Calculated properties

Compound; Case; Functional; Shortest Hf-O bond distance [Å]; Longest Hf–O bond [Å]; Surface–adsorbate Hf–F bond length [Å]
hydroxylated (1̄11) face of monoclinic-phase HfO₂ bearing 2.3 terminal and 2.3 bridging OH groups per square nanometer; "surface Hf atom (bonded to 6 O, and to F of the adsorbate; 1.9 Å below the adsorbate-free surface's top heavy atom) beside intact adsorbed CF4, areal coverage of 0.76 per square nanometer"; r²SCAN+rVV10; 1.98; 2.24; 2.60